NbW2Mo3Co7 in R3m, under biaxial strain of -2.4% in the (0001) plane by PBEsol -> net spin moment 0.05 μB/atom
CuSnGeO5 in C2/c by r2SCAN -> net spin moment 0.12 μB/atom
Mn2RuInN in P4/mmm by HLE17 -> net spin moment 1.38 μB/atom
Mn6Te5S in R3 by LDA -> net spin moment 0.00 μB/atom